DFT results

Within r2SCAN+rVV10, V_{Mo}[0] (site 4 of 4) in Mo2SSe3 (Pmm2, no. 25) (48-atom supercell) is found to have a mean radial displacement of the defect's first coordination shell (positive outward) of -0.082 angstrom and a displacement d_max of the most displaced host atom of 0.111 angstrom.
V_{Ti}[0] (site 3 of 3) in CoRu3TaTi3 (P4mm, no. 99) (32-atom supercell) was studied in PBEsol, where its mean radial displacement of the defect's first coordination shell (positive outward) equals 0.007 angstrom and its displacement d_max of the most displaced host atom equals 0.100 angstrom.
V_{I}[0] (site 2 of 2) in TlNa2SbI6 (R3, no. 146) (30-atom supercell) was studied in r2SCAN, where its mean radial displacement of the defect's first coordination shell (positive outward) equals -0.003 angstrom and its displacement d_max of the most displaced host atom equals 0.333 angstrom.
V_{Nb}[0] in Ir2Mo5Nb (P-4m2, no. 115) (32-atom supercell) was studied in r2SCAN, where its mean radial displacement of the defect's first coordination shell (positive outward) equals -0.073 angstrom and its displacement d_max of the most displaced host atom equals 0.158 angstrom.
Within r2SCAN, a neutral Y vacancy (next to 1 Sn and 5 Te) in Y5SnTe4 (I4/m) (30-atom cell) is found to have a mean radial displacement of the defect's first coordination shell (positive outward) of -0.035 angstrom and a displacement d_max of the most displaced host atom of 0.075 angstrom.
V_{Cr}[0] (site 1 of 2) in BiCr4Se8 (R-3m, no. 166) (26-atom supercell) was studied in r2SCAN, where its mean radial displacement of the defect's first coordination shell (positive outward) equals -0.036 angstrom and its displacement d_max of the most displaced host atom equals 0.320 angstrom.
Within PBEsol, V_{Se}[0] (next to 1 Cu and 1 Se) in CuCsSe4 (P2_12_12_1, no. 19) (48-atom supercell) is found to have a mean radial displacement of the defect's first coordination shell (positive outward) of 0.281 angstrom and a displacement d_max of the most displaced host atom of 0.564 angstrom.
Within HSE06, V_{N}[0] (site 2 of 6) in Al5ScN6 (P3m1, no. 156) (48-atom supercell) is found to have a mean radial displacement of the defect's first coordination shell (positive outward) of -0.058 angstrom and a displacement d_max of the most displaced host atom of 0.079 angstrom.
Within r2SCAN, V_{Ta}[0] (site 1 of 2) in Ta2ScLuO8 (P2, no. 3) (24-atom supercell) is found to have a mean radial displacement of the defect's first coordination shell (positive outward) of 0.044 angstrom and a displacement d_max of the most displaced host atom of 0.832 angstrom.
A neutral Si-on-Mn antisite in Y2MnSi2 (C2/m) (30-atom cell) was studied in PBEsol, where its mean radial displacement of the defect's first coordination shell (positive outward) equals 0.048 angstrom and its displacement d_max of the most displaced host atom equals 0.221 angstrom.
Within r2SCAN, a neutral Y vacancy in Y2AgSn (P4/mmm) (32-atom cell) is found to have a mean radial displacement of the defect's first coordination shell (positive outward) of -0.030 angstrom and a displacement d_max of the most displaced host atom of 0.216 angstrom.
Al_{Zr}[0] in Al3FeZr2 (R-3m, no. 166) (24-atom supercell) was studied in r2SCAN, where its mean radial displacement of the defect's first coordination shell (positive outward) equals -0.008 angstrom and its displacement d_max of the most displaced host atom equals 0.120 angstrom.
A neutral B-on-P antisite in B4P2AsSb (P-4m2) (32-atom cell) was studied in r2SCAN, where its mean radial displacement of the defect's first coordination shell (positive outward) equals -0.166 angstrom and its displacement d_max of the most displaced host atom equals 0.201 angstrom.
Within r2SCAN, V_{In}[0] (next to 5 In and 6 Pd) in InPd (C2/m, no. 12) (30-atom supercell) is found to have a mean radial displacement of the defect's first coordination shell (positive outward) of -0.025 angstrom and a displacement d_max of the most displaced host atom of 0.160 angstrom.
Ru_{Nb}[0] in Ru2NbZr (Fm-3m, no. 225) (32-atom supercell) was studied in r2SCAN, where its mean radial displacement of the defect's first coordination shell (positive outward) equals 0.149 angstrom and its displacement d_max of the most displaced host atom equals 0.188 angstrom.
V_{O}[0] (next to 1 Ir and 1 W) in WIrO5 (Amm2, no. 38) (28-atom supercell) was studied in r2SCAN, where its mean radial displacement of the defect's first coordination shell (positive outward) equals 0.362 angstrom and its displacement d_max of the most displaced host atom equals 0.829 angstrom.